Computed values

a-InZnO (In:Zn = 5:1), In atom (neighbours O at 2.10, 2.12, 2.15, 2.18 and 2.22 Å; nearest metal In at 3.20 Å; 3.93 Å from the defect) at an O vacancy (charge +1; the missing O was bonded to 3 In; nearest metals In at 2.1 Å, In at 2.5 Å, In at 2.6 Å, In at 3.1 Å and In at 3.3 Å) by LAK on r2SCAN geometries (remark: a learned potential made the glass; it may ionize in a larger cell; this form is never the stable one in HSE06) -> net s spin on the atom (in its PAW sphere) 0.004 electrons, net p spin on the atom (in its PAW sphere) 0.000 electrons, net d spin on the atom (in its PAW sphere) 0.000 electrons
Ge + La system (two neutral atoms in free space), collision treated classically, repulsive wall only, lowest state found, as a function of relative translational energy by scalar-relativistic r2SCAN (remark: not checked against measurements) -> momentum-transfer cross section (at 100 eV) 5.04 Å², momentum-transfer cross section (at 300 eV) 3.10 Å², momentum-transfer cross section (at 1000 eV) 1.71 Å², momentum-transfer cross section (at 3000 eV) 0.901 Å²